Calculated properties

| Crystal | Space group | Method | G-modulus [GPa] | Young modulus [GPa] |
|---|---|---|---|---|
| Hf3MgN4 | I4/mmm, no. 139 | r2SCAN+rVV10 | 192 | 463 |